DFT results

We ran ωB97X-D3(BJ) on the gas-phase protolysis Ga(C2H5)3 + N2H4 → Ga(NH2NH)(C2H5)2 + C2H6 and found that its molar reaction entropy ΔrS at T = 298 K and p = 1 bar is -11.5 J/(mol K) and its ZPE contribution to the enthalpy of reaction is 1.3 kJ/mol.
When the gas-phase protolysis IrCp(CO)2 + HCOOH → Ir(HCOO)(CO)2 + CpH is calculated with ωB97X-D3(BJ), the molar reaction entropy ΔrS at T = 298 K and p = 1 bar is -4.4 J/(mol K) and the ZPE contribution to the enthalpy of reaction is -1.9 kJ/mol.
We ran ωB97X-D3(BJ) on the gas-phase reaction MoOF4 + SiF(OH)(OSiH3)2 → MoO(OSiF(OSiH3)2)F3 + HF (second reactant: a molecular model of a silanol beside a fluoride; surface modeled: silica) (remark: the new group bends back onto the metal, which a surface may not allow) and found that its molar reaction entropy ΔrS at T = 298 K and p = 1 bar is -65.5 J/(mol K) and its ZPE contribution to the enthalpy of reaction is -1.5 kJ/mol.
We ran ωB97X-D3(BJ) on gas-phase HCl activation by Ni(CO)3 through oxidative addition to yield NiHCl(CO)3 and found that its molar reaction entropy ΔrS at T = 298 K and p = 1 bar is -135.9 J/(mol K) and its ZPE contribution to the enthalpy of reaction is 6.3 kJ/mol.
When the reaction of SiH3N(CH3)2 with SiH4 to form CH3N(CH3)SiH2SiH3 and H2 in the gas phase is calculated with ωB97X-D3(BJ), the molar reaction entropy ΔrS at T = 298 K and p = 1 bar is -13.5 J/(mol K) and the ZPE contribution to the enthalpy of reaction is -11.1 kJ/mol.
When the exchange reaction AlCl3(g) + AlI3(g) → AlCl2I(g) + AlClI2(g) is calculated with ωB97X-D3(BJ), the molar reaction entropy ΔrS at T = 298 K and p = 1 bar is 20.9 J/(mol K) and the ZPE contribution to the enthalpy of reaction is 0.0 kJ/mol.
When the gas-phase insertion Co(tmeda)Cl2 + SiH2 → Co(SiH2Cl)(tmeda)Cl (tmeda: tetramethylethylenediamine) is calculated with ωB97X-D3(BJ), the molar reaction entropy ΔrS at T = 298 K and p = 1 bar is -157.3 J/(mol K) and the ZPE contribution to the enthalpy of reaction is 15.5 kJ/mol.
We ran ωB97X-D3(BJ) on the gas-phase silylation Pt(acac)2 + Si2H6 → Pt(SiH3)(acac) + SiH3OC(CH3)(CHC(CH3)(O)) (acac: acetylacetonate) (remark: a species has a lower, rearranged form) and found that its molar reaction entropy ΔrS at T = 298 K and p = 1 bar is 61.4 J/(mol K) and its ZPE contribution to the enthalpy of reaction is -5.1 kJ/mol.
When the gas-phase reaction Si(CH3)3(N(CH3)2) + Si(O)(OSiH3)2 → Si(CH3)3(OSi(OSiH3)2(N(CH3)2)) (second reactant: a molecular model of a silanone, which is an Si=O; surface modeled: silica) is calculated with ωB97X-D3(BJ), the molar reaction entropy ΔrS at T = 298 K and p = 1 bar is -187.7 J/(mol K) and the ZPE contribution to the enthalpy of reaction is 8.1 kJ/mol.
When the gas-phase protolysis Cu(Me-amd) + CH3OH → Cu(CH3O) + HMe-amd (HMe-amd: N,N'-dimethylacetamidine, Me-amd: N,N'-dimethylacetamidinate) is calculated with ωB97X-D3(BJ), the molar reaction entropy ΔrS at T = 298 K and p = 1 bar is 12.7 J/(mol K) and the ZPE contribution to the enthalpy of reaction is 2.2 kJ/mol.
When the exchange reaction Ir(CH2CHCH2)(CO)3(g) + AlCl3(g) → IrCl(CO)3(g) + Al(CH2CHCH2)Cl2(g) is calculated with ωB97X-D3(BJ), the molar reaction entropy ΔrS at T = 298 K and p = 1 bar is 33.6 J/(mol K) and the ZPE contribution to the enthalpy of reaction is -3.6 kJ/mol.
When the exchange reaction ZrF4(g) + Al(C2H5)3(g) → Zr(C2H5)F3(g) + Al(C2H5)2F(g) is calculated with ωB97X-D3(BJ), the molar reaction entropy ΔrS at T = 298 K and p = 1 bar is 35.2 J/(mol K) and the ZPE contribution to the enthalpy of reaction is -0.9 kJ/mol.
When the gas-phase ligand exchange Ir(acac)(CO)2 + SiCl4 → IrCl(CO)2 + SiCl3OC(CH3)(CHC(CH3)(O)) (acac: acetylacetonate) is calculated with ωB97X-D3(BJ), the molar reaction entropy ΔrS at T = 298 K and p = 1 bar is 39.4 J/(mol K) and the ZPE contribution to the enthalpy of reaction is -1.5 kJ/mol.
When the gas-phase silylation SiHCl3 + SiHCl3 → SiHCl2SiCl3 + HCl is calculated with ωB97X-D3(BJ), the molar reaction entropy ΔrS at T = 298 K and p = 1 bar is -8.6 J/(mol K) and the ZPE contribution to the enthalpy of reaction is -7.3 kJ/mol.
When the gas-phase ligand exchange Al(N(CH3)2)3 + BH3 → AlH(N(CH3)2)2 + BH2N(CH3)2 is calculated with ωB97X-D3(BJ), the molar reaction entropy ΔrS at T = 298 K and p = 1 bar is 26.2 J/(mol K) and the ZPE contribution to the enthalpy of reaction is 8.5 kJ/mol.
We ran ωB97X-D3(BJ) on the exchange reaction SiH(CH3)3(g) + SiH2Cl2(g) → SiCl(CH3)3(g) + SiH3Cl(g) and found that its molar reaction entropy ΔrS at T = 298 K and p = 1 bar is -5.1 J/(mol K) and its ZPE contribution to the enthalpy of reaction is -1.7 kJ/mol.
When the abstraction reaction SiHCl3 + H → SiCl3 + H2 in the gas phase is calculated with ωB97X-D3(BJ), the molar reaction entropy ΔrS at T = 298 K and p = 1 bar is 21.6 J/(mol K) and the ZPE contribution to the enthalpy of reaction is 2.1 kJ/mol.
When the homogeneous gas reaction WO2Cl2 + SiH4 → W(SiH3O)(OH)Cl2 (addition route) is calculated with ωB97X-D3(BJ), the molar reaction entropy ΔrS at T = 298 K and p = 1 bar is -91.9 J/(mol K) and the ZPE contribution to the enthalpy of reaction is 12.2 kJ/mol.
When the gas-phase abstraction Ru(EtCp)(dmpd) + CH3 → Ru(cyclo[C(CH2CH2)CHCHCHCH])(dmpd) + CH4 (dmpd: 2,4-dimethylpentadienyl) is calculated with ωB97X-D3(BJ), the molar reaction entropy ΔrS at T = 298 K and p = 1 bar is -13.2 J/(mol K) and the ZPE contribution to the enthalpy of reaction is 5.5 kJ/mol.
We ran ωB97X-D3(BJ) on the exchange reaction MoF6(g) + SiH2I2(g) → MoF5I(g) + SiH2FI(g) and found that its molar reaction entropy ΔrS at T = 298 K and p = 1 bar is 21.6 J/(mol K) and its ZPE contribution to the enthalpy of reaction is -0.3 kJ/mol.
When the gas-phase ligand exchange WOCl4 + SiH2Cl2 → WH(O)Cl3 + SiHCl3 is calculated with ωB97X-D3(BJ), the molar reaction entropy ΔrS at T = 298 K and p = 1 bar is 13.4 J/(mol K) and the ZPE contribution to the enthalpy of reaction is 0.7 kJ/mol.
We ran ωB97X-D3(BJ) on gas-phase NH3 activation by Pt(CH3)2(CO)2 through oxidative addition to yield PtH(CH3)2(NH2)(CO)2 and found that its molar reaction entropy ΔrS at T = 298 K and p = 1 bar is -147.7 J/(mol K) and its ZPE contribution to the enthalpy of reaction is 4.1 kJ/mol.
When the abstraction MoCl5(g) + SiH3(g) → MoCl4(g) + SiH3Cl(g) is calculated with ωB97X-D3(BJ), the molar reaction entropy ΔrS at T = 298 K and p = 1 bar is -2.2 J/(mol K) and the ZPE contribution to the enthalpy of reaction is 8.4 kJ/mol.
When the gas-phase oxidative addition MoCp2 + CH3OH → MoH(CH3O)Cp2 is calculated with ωB97X-D3(BJ), the molar reaction entropy ΔrS at T = 298 K and p = 1 bar is -197.5 J/(mol K) and the ZPE contribution to the enthalpy of reaction is 6.6 kJ/mol.